Calculated properties

transition-state theory on optB88-vdW//r²SCAN+rVV10 run on amorphous SiO2 film surface with an areal OH density of 4.1/nm², reaction O-H* + Mo(PhEt)2 → O-Mo(PhEt)(PhEt·H)* (Mo(PhEt)2 = bis(ethylbenzene)molybdenum) at a full inhibitor layer of butylphosphonic acid (bound by BuPO3H2 + OH* → PC4H10O3* + H2O; 3.4 per nm²), less one molecule per cell,, 1.45 nm² slab cell, gas phase at 10 Pa (remark: not checked against measurements; a spectator ligand has slipped on or left its metal; an unconfirmed saddle; one patch of a glass that a learned potential made; the slab has a lower form; with estimated vibrations) finished: Arrhenius activation energy of the reaction from the adsorbed state (250 °C) = 2.87 eV, log10 of the rate constant of the reaction from the adsorbed state in s⁻¹ (250 °C) = -14.9, log10 of the reverse rate constant in s⁻¹ (250 °C) = -4.5, log10 of the reaction probability per collision (250 °C) = -21.7